First-principles data

With r2SCAN+rVV10, we obtain for the tetragonal TeO2(101)/body-centered cubic Ta(100) interface (remark: this method missed its lab check) a static dielectric constant κ of the film's parent bulk crystal perpendicular to the interface of 21.9 and a bulk high-frequency dielectric constant of the film material along the film normal of 5.22.
Calculations on Pbca HfO2(010) on P63/mmc Ru(10-11) with r2SCAN+rVV10 (remark: this method missed its lab check) yield a static dielectric constant κ of the film's parent bulk crystal perpendicular to the interface of 22.4 and a bulk high-frequency dielectric constant of the film material along the film normal of 4.88.
With r2SCAN+rVV10, we obtain for the cubic HfO2(110) (distorted by relaxation)/rutile-type IrO2(100) interface (remark: this method missed its lab check) a static dielectric constant κ of the film's parent bulk crystal perpendicular to the interface of 31.9 and a bulk high-frequency dielectric constant of the film material along the film normal of 4.93.
With r2SCAN+rVV10, we obtain for the SiO2(001) (P4_12_12)/cubic TaN(100) interface (remark: this method missed its lab check) a static dielectric constant κ of the film's parent bulk crystal perpendicular to the interface of 3.85 and a bulk high-frequency dielectric constant of the film material along the film normal of 2.24.
With r2SCAN+rVV10, we obtain for Fm-3m MgO(100) on Im-3m Nb(100) (remark: this method missed its lab check) a static dielectric constant κ of the film's parent bulk crystal perpendicular to the interface of 9.38 and a bulk high-frequency dielectric constant of the film material along the film normal of 3.01.
With r2SCAN+rVV10, we obtain for the tetragonal Zr3GeO8(001)/orthorhombic NiSi(001) interface (remark: this method missed its lab check) a static dielectric constant κ of the film's parent bulk crystal perpendicular to the interface of 15.7 and a bulk high-frequency dielectric constant of the film material along the film normal of 4.56.
With r2SCAN+rVV10, we obtain for the monoclinic HfZrO4(102)/hexagonal Ti(0001) interface, which rearranged (remark: this method missed its lab check) a static dielectric constant κ of the film's parent bulk crystal perpendicular to the interface of 21.1 and a bulk high-frequency dielectric constant of the film material along the film normal of 4.88.
With r2SCAN+rVV10, we obtain for the hexagonal AlN(10-10)/rock-salt NbN(100) interface (remark: this method missed its lab check) a static dielectric constant κ of the film's parent bulk crystal perpendicular to the interface of 7.74 and a bulk high-frequency dielectric constant of the film material along the film normal of 4.19.
With r2SCAN+rVV10, we obtain for Pca21 ZrO2(210) on P-6m2 WN(0001) (remark: this method missed its lab check) a static dielectric constant κ of the film's parent bulk crystal perpendicular to the interface of 22.7 and a bulk high-frequency dielectric constant of the film material along the film normal of 5.02.
With r2SCAN+rVV10, we obtain for the α-CaF2(111)/ML HfSe2 interface (remark: this method missed its lab check) a static dielectric constant κ of the film's parent bulk crystal perpendicular to the interface of 7.05 and a bulk high-frequency dielectric constant of the film material along the film normal of 2.20.
Calculations on the rhombohedral YOF(0001)/cubic RuAl(111) interface with r2SCAN+rVV10 (remark: this method missed its lab check) yield a static dielectric constant κ of the film's parent bulk crystal perpendicular to the interface of 11.3 and a bulk high-frequency dielectric constant of the film material along the film normal of 3.11.
Calculations on P-1 HfZrO4(001) on Im-3m W(100) with r2SCAN+rVV10 (remark: this method missed its lab check) yield a static dielectric constant κ of the film's parent bulk crystal perpendicular to the interface of 15.5 and a bulk high-frequency dielectric constant of the film material along the film normal of 4.53.
Calculations on the cubic SrF2(110)/face-centered cubic Al(110) interface with r2SCAN+rVV10 (remark: this method missed its lab check) yield a static dielectric constant κ of the film's parent bulk crystal perpendicular to the interface of 6.49 and a bulk high-frequency dielectric constant of the film material along the film normal of 2.18.
With r2SCAN+rVV10, we obtain for the TiO2(101) (P4_2/mnm)/face-centered cubic Pt(111) interface, which rearranged (remark: this method missed its lab check) a static dielectric constant κ of the film's parent bulk crystal perpendicular to the interface of 476 and a bulk high-frequency dielectric constant of the film material along the film normal of 7.46.
With r2SCAN+rVV10, we obtain for the cubic C(100)/hexagonal Ru(10-11) interface (remark: this method missed its lab check) a static dielectric constant κ of the film's parent bulk crystal perpendicular to the interface of 5.79 and a bulk high-frequency dielectric constant of the film material along the film normal of 5.79.
With r2SCAN+rVV10, we obtain for the TiO2(101) (P4_2/mnm)/tetragonal MoO2(100) interface, which rearranged (remark: this method missed its lab check) a static dielectric constant κ of the film's parent bulk crystal perpendicular to the interface of 476 and a bulk high-frequency dielectric constant of the film material along the film normal of 7.46.
With r2SCAN+rVV10, we obtain for the orthorhombic ScAlN2(110)/cubic FeCo(110) interface (remark: this method missed its lab check) a static dielectric constant κ of the film's parent bulk crystal perpendicular to the interface of 10.3 and a bulk high-frequency dielectric constant of the film material along the film normal of 5.37.
Calculations on the cubic ZrO2(110) (distorted by relaxation)/cubic TiN(100) interface with r2SCAN+rVV10 (remark: this method missed its lab check) yield a static dielectric constant κ of the film's parent bulk crystal perpendicular to the interface of 37.8 and a bulk high-frequency dielectric constant of the film material along the film normal of 5.33.
With r2SCAN+rVV10, we obtain for P63mc BeO(10-10) on Fm-3m Rh(100) (remark: this method missed its lab check) a static dielectric constant κ of the film's parent bulk crystal perpendicular to the interface of 6.71 and a bulk high-frequency dielectric constant of the film material along the film normal of 2.95.
Calculations on the pyrochlore-type La2Zr2O7(110)/face-centered cubic Pt(110) interface with r2SCAN+rVV10 (remark: this method missed its lab check) yield a static dielectric constant κ of the film's parent bulk crystal perpendicular to the interface of 28.1 and a bulk high-frequency dielectric constant of the film material along the film normal of 4.48.
With r2SCAN+rVV10, we obtain for the rhombohedral LaAlO3(01-12)/cubic Ir(100) interface (remark: this method missed its lab check) a static dielectric constant κ of the film's parent bulk crystal perpendicular to the interface of 25.7 and a bulk high-frequency dielectric constant of the film material along the film normal of 4.44.
Calculations on the bixbyite Lu2O3(110)/cubic RuAl(110) interface with r2SCAN+rVV10 (remark: this method missed its lab check) yield a static dielectric constant κ of the film's parent bulk crystal perpendicular to the interface of 11.8 and a bulk high-frequency dielectric constant of the film material along the film normal of 3.94.
With r2SCAN+rVV10, we obtain for R-3c LaAlO3(11-20), distorted by relaxation, on Pm-3m RuAl(110) (remark: this method missed its lab check) a static dielectric constant κ of the film's parent bulk crystal perpendicular to the interface of 24.9 and a bulk high-frequency dielectric constant of the film material along the film normal of 4.45.
Calculations on the tetragonal LaOF(100)/cubic NiAl(110) interface with r2SCAN+rVV10 (remark: this method missed its lab check) yield a static dielectric constant κ of the film's parent bulk crystal perpendicular to the interface of 14.9 and a bulk high-frequency dielectric constant of the film material along the film normal of 3.55.